Simulation summary

[r2SCAN] α-quartz silica in P3_221, #154, pair made of a H interstitial defect and a Ge substitutional on Si, net spin 0 μB at charge +1 and 1 μB at charge 0 (remark: it has rearranged away from the named sites; one charge is never the lowest (negative U); one vibration describes it poorly; from an extrapolated curve; such values missed their lab check): S_HR in charge state 0, from the geometry of charge state +1 = 110
[DD-r2SCAN] wurtzite GaN in P63mc, Fe on Ga's site next to interstitial H, net spin 5 μB at charge +1 and 4 μB at charge 0, in a metastable form at charge +1 (remark: one vibration describes it poorly; such values missed their lab check): S_HR in charge state +1, from the geometry of charge state 0 = 12, energy of the effective phonon mode at charge +1, 1D configuration coordinate for the +1/0 transition = 54 meV, S_HR in charge state 0, from the geometry of charge state +1 = 23, energy of the effective phonon mode at charge 0, 1D configuration coordinate for the +1/0 transition = 56 meV, emission FWHM at 0 K for hole capture in charge state 0 = 0.28 eV
[DD-r2SCAN] corundum (alumina), N interstitial defect, net spin 2 μB at charge +1 and 1 μB at charge 0 (remark: the same atoms are lower as another defect; one vibration describes it poorly; such values missed their lab check): S_HR in charge state +1, from the geometry of charge state 0 = 24, energy of the effective phonon mode at charge +1, 1D configuration coordinate for the +1/0 transition = 62 meV, S_HR in charge state 0, from the geometry of charge state +1 = 30, energy of the effective phonon mode at charge 0, 1D configuration coordinate for the +1/0 transition = 73 meV, emission FWHM at 0 K for hole capture in charge state 0 = 0.65 eV
[HSE06] gallium arsenide (GaAs), As self-interstitial, net spin 0 μB at charge +1 and 1 μB at charge 0, in a metastable form at charge 0 (remark: one vibration describes it poorly; such values missed their lab check): S_HR in charge state +1, from the geometry of charge state 0 = 59, energy of the effective phonon mode at charge +1, 1D configuration coordinate for the +1/0 transition = 13 meV, energy of the effective phonon mode at charge 0, 1D configuration coordinate for the +1/0 transition = 14 meV, emission FWHM at 0 K for hole capture in charge state 0 = 0.07 eV
[HSE06] hexagonal La2O3 in P-3m1, Fe on La's site, net spin 4 μB at charge -1 and 3 μB at charge -2 (remark: it has rearranged away from the named sites; one vibration describes it poorly; from an extrapolated curve; such values missed their lab check): S_HR in charge state -2, from the geometry of charge state -1 = 69
[r2SCAN] C in Fd-3m, Si on C's site next to interstitial H, net spin 0 μB at charge +1 and 1 μB at charge 0, in a metastable form at charge +1 (remark: the pair isn't bound at some charges; one vibration describes it poorly; such values missed their lab check): S_HR in charge state +1, from the geometry of charge state 0 = 3.9, energy of the effective phonon mode at charge +1, 1D configuration coordinate for the +1/0 transition = 134 meV, S_HR in charge state 0, from the geometry of charge state +1 = 15, energy of the effective phonon mode at charge 0, 1D configuration coordinate for the +1/0 transition = 132 meV, emission FWHM at 0 K for hole capture in charge state 0 = 0.16 eV
[r2SCAN] 4H-SiC in P63mc, Si on C's site next to interstitial H, on the hexagonal site of C, net spin 0 μB at charge +1 and 1 μB at charge 0, in a metastable form at charge +1 (remark: one charge is never the lowest (negative U); one vibration describes it poorly; from an extrapolated curve; such values missed their lab check): S_HR in charge state 0, from the geometry of charge state +1 = 16
[r2SCAN] monoclinic HfO2 in P21/c, vacancy of O next to interstitial H, on the O site with 3 Hf neighbours at a mean 2.08 Å, net spin 1 μB at charge 0 and 0 μB at charge -1, in a metastable form at charge -1 (remark: one charge is never the lowest (negative U); one vibration describes it poorly; from an extrapolated curve; such values missed their lab check): S_HR in charge state -1, from the geometry of charge state 0 = 14
[HSE06] bixbyite indium oxide in Ia-3, #206, pair made of an In vacancy defect and a Mg substitutional on In, on the In site with 6 O neighbours at a mean 2.18 Å and the In site with 6 O neighbours at a mean 2.19 Å, net spin 0 μB at charge -2 and 1 μB at charge -3, in a metastable form at charge -2 (remark: one charge is never the lowest (negative U); a lower electronic state was found; the pair isn't bound at some charges; one vibration describes it poorly; from an extrapolated curve; such values missed their lab check): S_HR in charge state -3, from the geometry of charge state -2 = 120